Simulation summary

According to r2SCAN+rVV10, yttrium-doped Al₀.₆₇Sc₀.₃₃N, hexagonal BN-like polymorph with planarity enforced, 16.7% cation-site doping (film constrained in plane to the (0001) net of the wurtzite phase, equibiaxial strain +1%, alloy modeled by one Al₂₄Sc₁₆Y₈N₄₈ SQS) has a CN_eff(Al) of 3.6, an average bond distance of Al to its bonded neighbors of 1.912 Å, a CN_eff(Sc) of 4.5, an average bond distance of Sc to its bonded neighbors of 2.101 Å, a CN_eff(Y) of 4.7 and an average bond distance of Y to its bonded neighbors of 2.223 Å.

At the r2SCAN+rVV10 level, hexagonal Al₀.₆₇Sc₀.₃₃N (layered, basal planes fixed flat) with site occupancies of 8.33% Zn (cation) and 8.33% O (anion) (fully relaxed, single Al₂₈Sc₁₆Zn₄N₄₄O₄ SQS) shows a CN_eff(Al) of 4.4, an average bond distance of Al to its bonded neighbors of 1.966 Å, a CN_eff(Sc) of 4.8, an average bond distance of Sc to its bonded neighbors of 2.101 Å, a CN_eff(Zn) of 4.5 and an average bond distance of Zn to its bonded neighbors of 2.080 Å.

At the r2SCAN+rVV10 level, zinc blende AlN with Li on 2.08% of the cation sites and Si on 4.17% of the cation sites (stress-free, one quasi-random Al45Si2LiN48 cell) shows a CN_eff(Al) of 4.0, an average bond distance of Al to its bonded neighbors of 1.887 Å, a CN_eff(Li) of 4.0, an average bond distance of Li to its bonded neighbors of 2.022 Å, a CN_eff(Si) of 4.0 and an average bond distance of Si to its bonded neighbors of 1.776 Å.

At the r2SCAN+rVV10 level, AlN:Sr,Hf (12.5 and 12.5 cat%, respectively), layered hexagonal structure with the layers fixed flat (fully relaxed, single Al₃₆Sr₆Hf₆N₄₈ SQS) shows a CN_eff(Al) of 4.4, an average bond distance of Al to its bonded neighbors of 1.971 Å, a CN_eff(Hf) of 4.7, an average bond distance of Hf to its bonded neighbors of 2.099 Å, a CN_eff(Sr) of 4.8 and an average bond distance of Sr to its bonded neighbors of 2.404 Å.

According to r2SCAN+rVV10, Hf-doped layered hexagonal Al₀.₇₅Sc₀.₂₅N with charge-compensating cation vacancies (Hf on 6.25%, vacancies on 2.08% of cation sites), layers held flat (film constrained in plane to the (0001) net of the wurtzite phase, equibiaxial strain -3%, alloy modeled by one Al₃₂Sc₁₂Hf₃N₄₈ SQS) has a CN_eff(Al) of 3.2, an average bond distance of Al to its bonded neighbors of 1.795 Å, a CN_eff(Sc) of 4.0, an average bond distance of Sc to its bonded neighbors of 2.006 Å, a CN_eff(Hf) of 4.3 and an average bond distance of Hf to its bonded neighbors of 2.005 Å.

At the r2SCAN+rVV10 level, cubic zinc-blende AlN with 12.5% of the cations substituted by Zn and 12.5% by Ge (fully relaxed, single Al₃₆Zn₆Ge₆N₄₈ SQS) shows a CN_eff(Al) of 4.0, an average bond distance of Al to its bonded neighbors of 1.887 Å, a CN_eff(Ge) of 3.9, an average bond distance of Ge to its bonded neighbors of 1.871 Å, a CN_eff(Zn) of 3.9 and an average bond distance of Zn to its bonded neighbors of 2.015 Å.

At the r2SCAN+rVV10 level, nonpolar layered hexagonal AlN in which the layers are held flat, calcium substitutes for 6.25% of the cations and 2.08% of the nitrogen sites are left empty to compensate (fully relaxed, single Al₄₅Ca₃N₄₇ SQS) shows a CN_eff(Al) of 4.5, an average bond distance of Al to its bonded neighbors of 1.947 Å, a CN_eff(Ca) of 4.6, an average bond distance of Ca to its bonded neighbors of 2.219 Å, a CN_eff(N) of 4.5 and an average bond distance of N to its bonded neighbors of 1.953 Å.

According to r2SCAN+rVV10, AlN in the NaCl (B1) structure containing 4.17% magnesium and 4.17% germanium on the metal sites (fully relaxed, single Al₄₄Mg₂Ge₂N₄₈ SQS) has a CN_eff(Al) of 6.0, an average bond distance of Al to its bonded neighbors of 2.021 Å, a CN_eff(Ge) of 6.0, an average bond distance of Ge to its bonded neighbors of 2.006 Å, a CN_eff(Mg) of 6.0 and an average bond distance of Mg to its bonded neighbors of 2.106 Å.

According to r2SCAN+rVV10, antipolar orthorhombic (Pbca) Hf0.5Zr0.5O2 with Al on 12.5% of the cation sites and compensating vacancies on 3.12% of the O sites (clamped to the polar phase's (111) plane at 0% biaxial strain, in its own lowest orientation, one quasi-random Hf14Zr14Al4O62 cell) has a CN_eff(Al) of 5.3, an average bond distance of Al to its bonded neighbors of 1.943 Å, a CN_eff(Hf) of 6.5, an average bond distance of Hf to its bonded neighbors of 2.118 Å, a CN_eff(Zr) of 6.7 and an average bond distance of Zr to its bonded neighbors of 2.145 Å.

According to r2SCAN+rVV10, AlN:Be,Sn (4.17 and 4.17 cat%, respectively), layered hexagonal structure with the layers fixed flat (fully relaxed, single Al₄₄Be₂Sn₂N₄₈ SQS) has a CN_eff(Al) of 4.6, an average bond distance of Al to its bonded neighbors of 1.942 Å, a CN_eff(Be) of 3.7, an average bond distance of Be to its bonded neighbors of 1.862 Å, a CN_eff(Sn) of 4.8 and an average bond distance of Sn to its bonded neighbors of 2.057 Å.

According to r2SCAN+rVV10, cubic zinc-blende AlN with 8.33% of the cations substituted by Sr and 8.33% by Hf (fully relaxed, single Al₄₀Sr₄Hf₄N₄₈ SQS) has a CN_eff(Al) of 4.0, an average bond distance of Al to its bonded neighbors of 1.906 Å, a CN_eff(Hf) of 4.0, an average bond distance of Hf to its bonded neighbors of 2.052 Å, a CN_eff(Sr) of 4.0 and an average bond distance of Sr to its bonded neighbors of 2.385 Å.

According to r2SCAN+rVV10, tetragonal (P42/nmc) HfO2 with Al on 6.25% of the cation sites, Gd on 6.25% of the cation sites and compensating vacancies on 3.12% of the O sites (stress-free, one quasi-random Hf28Al2Gd2O62 cell) (remark: the tetragonal cell is distorted, and is tetragonal only on average) has a CN_eff(Al) of 4.3, an average bond distance of Al to its bonded neighbors of 1.833 Å, a CN_eff(Hf) of 6.6, an average bond distance of Hf to its bonded neighbors of 2.129 Å, a CN_eff(Gd) of 6.9 and an average bond distance of Gd to its bonded neighbors of 2.347 Å.